Calculated properties

- a regular Si-Si bond with added F near the interface of Si4O5N2 on Si(001), 0.1 Å into the amorphous Si4O5N2 from interface 2: DFT-HSE06 (remark: one site in one model; a lower state of another sort isn't counted; not checked against measurements) BE w.r.t. interstitial F at 5.3 Å into Si (BE > 0 if bound, EF = E_VBM of Si) 0.67 eV